Computed values

## In16Sc15LaS48 (P1)
HSE06+D3 results
volume: 22.6 Å^3/atom